When gallium(III) phosphide [F-43m, #216] (pure shear stress on the (111) plane in the [1-10] direction) is calculated with PBEsol (remark: the same calculation in r2SCAN missed its lab check), the τ_ideal (true shear stress, first peak) is 7.76 GPa.
We ran HSE06 on a gold substitutional paired with a sodium interstitial defect (Au_Si–Na_i) in elemental silicon-I (charge -1, spin 1/2, about C1 symmetry, nucleus: Si with 3 Si at 2.32 to 2.40 Å, 1 Au at 2.46 Å and 1 Na at 2.76 Å, 3.85 Å from the atom with the most spin) (remark: rough, as it's sensitive to the k-mesh; the isotropic part lacks core polarization) and found that its ²⁹Si isotropic hyperfine coupling constant is -34.9 MHz and its ²⁹Si anisotropic hyperfine parameter b (with A∥ = a + 2b) is -7.85 MHz.
When the reaction Ni(Me-amd)2* → Ni(Me-amd)* + Me-amd* on Al/Ni-terminated NiAl(110) precovered with 12.2 Al per nm² (1.64 nm² cell, Me-amd: N,N'-dimethylacetamidinate) is calculated with RPBE//rev-vdW-DF2 (remark: the surface itself rearranges; an adsorbed state may be short-lived; the barrier may be far too high, as the top wasn't joined to the reactant; no saddle, as the path falls straight to the products; further bonds break past the saddle), the barrier along the proposed path, relative to the adsorbed reactant is 1.17 eV.
We ran rev-vdW-DF2//r2SCAN+rVV10 on the reaction AsH3(g) + CH3* → AsH2* + CH4(g) (exchange with a surface group; the molecule's H atom bonds to the surface group's C atom, and the rest of the molecule stays on the surface) at a surface In atom at the trench's edge on otherwise adsorbate-free β2(2×4) InAs(001) (neighbouring As site occupied by H, cell area 2.96 nm²) (remark: not checked against measurements) and found that its adsorption energy of the reactant before it reacts (negative values mean binding) is -0.44 eV, its reaction energy with both reactants and products at infinite separation is -0.74 eV, its best-site reaction energy including product desorption, from separated reactants to separated products (best of the sites found) is -1.15 eV, its energy of the adsorbed products relative to the separated reactants, before desorption is -0.92 eV and its desorption energy of the gaseous product is 0.18 eV.
When thermal ALD of WSi2 on Si-terminated tetragonal WSi2(112) using W(CO)6 and then SiH3N(CH3)2 (doses: 10 Pa for 2 s then 100 Pa for 10 s, with 5 s purges) is calculated with a mean-field microkinetic model on optB88-vdW//rev-vdW-DF2 (worse than guessing on published processes) (remark: this model missed its lab check; growth from the precursor alone may be false; the model has no sink for the precursor's carbon, so any that stays limits growth; saturation is unsure, as dense layers rebuild the surface; unlimited, CVD-like growth from an endless supply of gas, with solid Si3N4 favoured; not yet steady), the net Si deposition per ALD cycle at 300 °C is 1.1 atoms/nm² and the net W deposition per ALD cycle at 300 °C is 0.57 atoms/nm².
When Co on C's site in C [Fd-3m] (charge 0, spin 1/2, about C2v symmetry, nucleus: C with 3 C at 1.51 to 1.52 Å and 1 Co at 1.75 Å, 1.75 Å from the atom with the most spin, mean of 2 alike) is calculated with PBEsol on HSE06 geometries, the isotropic ¹³C hyperfine coupling constant is -9.51 MHz, the dipolar part of the ¹³C hyperfine interaction, (A∥ − A_iso)/2 is -0.17 MHz and the site spin magnetisation (Voronoi-cell integration) is 0.002 electrons.
We ran HSE06 on hafnium on the silicon site paired with sulfur on the oxygen site (HfSi–SO) in low quartz (silicon dioxide) (charge +1, spin 1/2, about C1 symmetry, nucleus: O with 1 Si at 1.61 Å and 1 Hf at 1.89 Å, 2.9 Å from the atom with the most spin) and found that its smallest-magnitude principal value of the ¹⁷O hyperfine tensor is -1.10 MHz, its intermediate-magnitude principal value of the ¹⁷O hyperfine tensor is -1.20 MHz, its ¹⁷O HFC principal value Aii (greatest in magnitude) is -9.90 MHz and its core-polarization contribution to the ¹⁷O isotropic hyperfine coupling constant is 2.17 MHz.
When the elementary step RhCl(CO)2* → RhCl(CO)* + CO* over the Al/Rh termination of RhAl(110) after deposition of 15.8 Al atoms per nm² (supercell area of 1.01 nm²) is calculated with RPBE//rev-vdW-DF2 (remark: the barrier may be far too high, as the path may not begin at the reactant's lowest pose; the saddle has no imaginary mode on a rigid slab; the surface itself rearranges; the clean surface's value is doubtful), the transition-state energy relative to that on the clean surface, both referenced to the gas phase is -0.70 eV.